G0W0@ωB97X-D3(BJ)//ωB97X-D3(BJ) run on gaseous Ta(NtBu)(NH2), name: amido(tert-butylimido)tantalum (remark: not checked against measurements) finished: EB of occupied level 1 (numbered from the HOMO, degenerate levels grouped) = 6.4 eV, EB of occupied level 2 (numbered from the HOMO, degenerate levels grouped) = 9.4 eV, EB of occupied level 3 (numbered from the HOMO, degenerate levels grouped) = 10.5 eV, EB of occupied level 4 (numbered from the HOMO, degenerate levels grouped) = 12.1 eV, EB of occupied level 5 (numbered from the HOMO, degenerate levels grouped) = 12.3 eV, EB of occupied level 6 (numbered from the HOMO, degenerate levels grouped) = 13.0 eV
PBEsol on r²SCAN geometries run on m-HfO2(010) between Mo(110) electrodes, H on O's site (1.8 Å into the monoclinic HfO2(010) from the electrode's outer plane; nearest its centre are H at 0.0 Å, Mo at 1.8 Å and Hf at 2.0 Å) in a stack (remark: atoms' shifts narrowly missed their lab check; one small model of the interface; atoms move off their sites) finished: defect-induced initial-state Mo 3d core-level shift for one atom 1.8 Å from the defect center = 0.10 eV, defect-induced initial-state Hf 4f core-level shift for one atom 2.0 Å from the defect center = -0.08 eV, defect-induced initial-state Hf 4f core-level shift for one atom 2.1 Å from the defect center = -0.12 eV, defect-induced initial-state O 1s core-level shift for one atom 2.4 Å from the defect center = -0.11 eV, defect-induced initial-state O 1s core-level shift for one atom 2.5 Å from the defect center = -0.09 eV, defect-induced initial-state O 1s core-level shift for one atom 2.8 Å from the defect center = 0.02 eV
HSE06 on r²SCAN geometries run on heavily silicon-doped BAs (F-43m, 2.3×10²¹ dopant atoms/cm³ on 6.25% of the boron sites), periodically repeated neutral dopants, lattice constants fixed at the undoped r2SCAN values, no SOC (remark: this method missed its lab check) finished: calculated Δ(EC − EV) on doping for the host-like band edges = -0.167 eV
r²SCAN ΔSCF on r²SCAN+rVV10 geometries run on amorphous HfO2 with a surface OH density of 6.7 nm⁻², Si atom (in C2H6ClSi; bonded to 2 C and Cl, and to O of the surface) of reacted SiMe2Cl2 (split into C2H6ClSi (on O) and Cl (on Hf)), coverage = 0.84/nm2 (remark: not checked against measurements; one small patch, and a learned potential made the glass; other products may be lower) finished: core-level Si 2p3/2 binding-energy shift (relative to Si bonded to 2 C and 2 Cl in gaseous SiMe2Cl2) = -1.89 eV, initial-state part of the Si 2p3/2 shift (relative to Si bonded to 2 C and 2 Cl in gaseous SiMe2Cl2) = -1.09 eV, final-state (screening) part of the Si 2p3/2 shift (relative to Si bonded to 2 C and 2 Cl in gaseous SiMe2Cl2) = -0.80 eV
ωB97M-V/SMD//B3LYP-D4 run on the aqueous cleavage of the Si-O bond of Si(OH)3-OH by H3PO4, no further explicit waters, etchant at 1 mol/L, associative path (remark: this method missed its lab check) finished: ΔGRC relative to isolated reactants (T = 25 °C) = 15.0 kJ/mol, Gibbs free energy difference ΔG at 25 °C of transition state 1 (Si-O formation accompanied by H transfer) with respect to the sum of the isolated reactants = 60.1 kJ/mol, ΔG(INT1, adduct) at 25 °C relative to separated reactants = 33.5 kJ/mol, ΔG(IM2) relative to isolated reactants (adduct, T = 25 °C) = 31.1 kJ/mol, Gibbs free energy change ΔG on going from the separated reactants to the second TS (Si–O scission) at 25 °C = 33.6 kJ/mol, Gibbs energy ΔG of the post-reactive complex relative to the reactants at infinite separation (25 °C) = 3.2 kJ/mol
transition-state theory on r²SCAN+rVV10 run on V adatom on W(100) (remark: this method missed its lab check on barriers; the program warned about an electronic state; the slab's magnetism may be an artefact) finished: single-path hopping rate in the second most favorable direction at 25 °C = 2.6e-15 s⁻¹, single-path hopping rate in the second most favorable direction at 100 °C = 9.2e-10 s⁻¹, single-path hopping rate in the second most favorable direction at 250 °C = 0.0020 s⁻¹, single-path hopping rate in the second most favorable direction at 400 °C = 6.6 s⁻¹
LAK on r²SCAN geometries run on MgZnO2 in space group Pmc2₁ with 3.12% Nb substitution on the Zn sublattice, 6.6×10²⁰ cm⁻³, atomically ordered alloy, neutral dopants on a regular lattice, r2SCAN cell of the dopant-free crystal, SOC off (remark: the same calculation in HSE06 missed its lab check) finished: electron optical effective mass along a from the rigid bands of the pristine host at equal carrier density = 0.432 m_e, rigid-band electron optical mass along [010] of the dopant-free host at the same carrier concentration = 0.449 m_e, m*_opt ∥ c (undoped host, rigid bands, same n) = 0.442 m_e
RPBE//r²SCAN+rVV10 run on F-adsorbed Ru(10-10) (θ = 8.7 F/nm², initially adsorbate-free surface), removal of one surface atom as RuF5(g), in-plane supercell area: 0.92 nm2 (remark: not checked against measurements; an upper bound; its electronic state is in doubt; r2SCAN+rVV10's magnetism here may be an artefact) finished: E_removal (easiest site found, any ligands from the surface) = 5.22 eV
HSE06 run on Si(001)/SiO2/Hf0.5Zr0.5O2 stack, O atom (bonded to 2 Si at 1.64 Å with an angle of 149°; 1.6 Å from the defect's centre; at the Si/SiO2 interface at the channel's lower face) at a Si dangling bond (backed by two Si and one O) (charge 0; spin moment 1 μB; 0.5 Å into the Si from the Si/SiO2 interface at the channel's lower face) in a stack (remark: one small model of the interface) finished: q_IAO(O) in the ground state = -0.89 e
rev-vdW-DF2 run on hydrogen-terminated silicon (100)-(2×1) with one hydrogen atom at each end of every dimer, band of the Si-H stretch of SiH bonded to three Si (the lower in wavenumber of 2 such; 3 modes per cell) at the reacting site after the step Si-H* + Hf(MeCp)2Me(OMe) → Si-Hf(MeCp)2(OMe)* + CH4, slab model with a cell area of 1.2 nm² (remark: the product may have lower forms) finished: harmonic band position averaged over modes with intensities as weights = 2060 1/cm
HSE06 on r²SCAN geometries run on amorphous In-Ga-Zn oxide (In:Ga:Zn = 2:3:1), In atom (bonded to 5 O at 2.01 to 2.58 Å), defect-free, quenched sample 8 (remark: such values missed their lab check, which had only other elements; a learned potential made the glass) finished: ¹¹⁵In quadrupolar coupling constant C_Q = -306 MHz
rev-vdW-DF2//r²SCAN+rVV10 run on adsorbate-free InN(11-20), reaction Ga(C2H5)3(g) → Ga(C2H5)2* + C2H5* (dissociative adsorption; Ga(C2H5)2 goes to the N atom and C2H5 to the In atom) at two bonded surface atoms (bare In and bare N), 1.40 nm² simulation cell (remark: not checked against measurements) finished: binding energy before reaction (negative if bound) = -1.88 eV, reaction energy relative to the separated reactants = -2.06 eV
DD-PBE0 on HSE06 geometries run on GaAs, magnesium–hydrogen defect pair (Mg_Ga–H_i), charge -1, spin 1/2, about Cs symmetry, nucleus: Ga with 4 As at 2.41 to 2.47 Å, 4.86 Å from the atom with the most spin (remark: this charge is never the stable one; not fully relaxed) finished: local spin population from Voronoi analysis = 0.027 electrons
optB88-vdW//rev-vdW-DF2 run on reaction Mo(PhEt)2* → Mo(PhEt)* + PhEt* on Mo(110) precovered with 9.1 NH per nm², 1.75 nm² cell, PhEt: ethylbenzene (remark: the same calculation in rev-vdW-DF2 missed its lab check on clean surfaces' barriers; the layer has a lower arrangement that the search missed; the path may rise further; only an estimate, as no saddle converged) finished: Ea,app (from the gas-phase reactant) = 0.73 eV
rev-vdW-DF2//r²SCAN+rVV10 run on a-Si3N4 surface model with 4.3 NH2 sites and 4.3 NH sites per nm², etch step (*N)SiF3 + HF(g) + NH3(g) → *NH + NH3(g) + SiF4(g) (HF breaking the last Si-N back bond, with NH3 as the proton's relay; once the site has reacted with 2 HF), four-coordinate Si site, Si-F = 1.58/1.58/1.58 Å and Si-N = 1.67 Å in the initial state, 1.67 Å bond dissociates, 1.16 nm² periodic cell (remark: r2SCAN+rVV10 missed its lab check on barriers; its edge-sharing tetrahedra may be unusually reactive; one patch of a glass that a learned potential made; one site of one small amorphous model; the surface is metastable, as it has a lower form) finished: activation barrier from an intermediate = 0.69 eV, transition state energy ETS referenced to the free reactants = -0.63 eV, Ea,rev (from an intermediate) = 0.41 eV, max(E_later − E_earlier) over all pairs of states on the reaction pathway, desorption included = 1.22 eV
rev-vdW-DF2 run on HCOO* on Ir(211) at an EtCp precoverage of 1.6 nm⁻², periodic surface cell of 1.82 square nanometres finished: shortest O–Ir bond length between adsorbate and surface = 2.09 Å, d_O–C of the adsorbed species = 1.27 Å, d_C–H of the adsorbed species = 1.10 Å
optB88-vdW on rev-vdW-DF2 geometries run on adsorbate-free Pt(111) surface, ordered monolayer of the carboxylic acid C12H25NO2 (R-COOH → RCOO* + ½ H2, R = 11-aminoundecyl), coverage 3.75 molecules nm⁻², 1 per surface cell (remark: this kind of calculation missed its lab check; such changes were mostly too negative; noisy by about 0.05 eV) finished: WF shift vs. uncoated substrate = -2.81 eV
r2SCAN run on wurtzite AlN co-doped with Zn (8.33% of cation sites) and Hf (8.33% of cation sites), (0001) film under -1% biaxial strain, one quasirandom Al40Zn4Hf4N48 supercell, lowest of the unconstrained polarization-reversal paths found, 48 f.u. reversed (remark: not checked against measurements) finished: ferroelectric switching barrier = 85.9 meV per formula unit
HSE06 at r²SCAN's lattice run on wurtzite AlN (P63mc), B on Al's site next to Mg on Al's site, charge 0, Cs symmetry, local vibrational mode: the highest of 3, mainly a stretch of N-B finished: wave number within the harmonic approximation = 1089 1/cm
PBE0-D3(BJ)/SMD//B3LYP-D4 run on aqueous oxidation of the Si-H bond of Si-H at a corner of a ten-atom cage cut from silicon and capped with H, as on a (111) face (a cluster model of silicon) by peracetic acid with HF, 1 mol dm⁻³ preassociated etchant, 3 further water molecules treated explicitly, oxidation in one elementary step (remark: this method missed its lab check; the change with temperature is unreliable; another saddle is lower in this method) finished: log10 of the Eyring rate constant per bond (s⁻¹) at 80 °C and 1 M preassociated etchant = -5.5
r2SCAN run on amorphous In-Ga-Zn-O (In:Ga:Zn = 3:2:1), In atom (bonded to 5 O at 2.08 to 2.18 Å), quenched sample no. 6, free of defects (remark: such values missed their lab check, which had only other elements; a learned potential made the glass) finished: ¹¹⁵In quadrupolar coupling constant C_Q = -94 MHz, η (EFG) = 0.70
RPBE run on non-defective Al-O bond near the Al2O3-on-InAs(001) interface (In-terminated), 2.4 Å into the amorphous Al2O3 from interface 1, the upper cation-terminated (001) face of InAs against Al2O3, total charge 0, reaction: among the atoms of Al-O + H2, a step that breaks O-Al, O-Al, Al-O, Al-O, Al-O, Al-O and H-H and forms In-H, Al-O, Al-O, O-Al and O-H (remark: one path at one site in one model; not checked against measurements) finished: reaction energy, ΔE = 0.10 eV
G0W0@ωB97X-D3(BJ)//ωB97X-D3(BJ) run on gaseous CoCp(CO)(SMe2), name: carbonyl(cyclopentadienyl)(dimethyl sulfide)cobalt (remark: not checked against measurements; a ground state's spin is unsure) finished: EB of occupied level 7 (numbered from the HOMO, degenerate levels grouped) = 10.0 eV, EB of occupied level 8 (numbered from the HOMO, degenerate levels grouped) = 12.0 eV, EB of occupied level 9 (numbered from the HOMO, degenerate levels grouped) = 12.9 eV, EB of occupied level 10 (numbered from the HOMO, degenerate levels grouped) = 13.2 eV, EB of occupied level 11 (numbered from the HOMO, degenerate levels grouped) = 13.4 eV, EB of occupied level 12 (numbered from the HOMO, degenerate levels grouped) = 13.7 eV
HSE06 run on 4H-SiC, platinum dopant on a silicon site (Pt_Si), 4H polytype, charge -2, spin 1, on the hexagonal site of Si, about C3v symmetry, nucleus: C with 3 Si at 1.80 to 1.81 Å and 1 Pt at 2.13 Å, 2.13 Å from the atom with the most spin (remark: the ground state is unsure) finished: isotropic ¹³C hyperfine coupling constant = -5.09 MHz, ¹³C anisotropic hyperfine parameter b (A∥ = a + 2b) = -0.58 MHz, local spin population from Voronoi analysis = 0.043 electrons, PAW-sphere s spin population of the atom = -0.001 electrons, integrated p spin density inside the atomic PAW sphere = 0.007 electrons